First-principles data

diamond-cubic Ge (Fd-3m), S on Ge's site next to S on Ge's site, at the measured lattice, charge +2, D3d symmetry by r2SCAN meta-GGA → mean distance from S to 3 Ge neighbours (for the other of the defect's two S, 64-site cell, one k-point) 2.385 Å, mean distance from S to 3 Ge neighbours (for one of the defect's two S, 64-site cell, one k-point) 2.385 Å, net spin moment 0 μB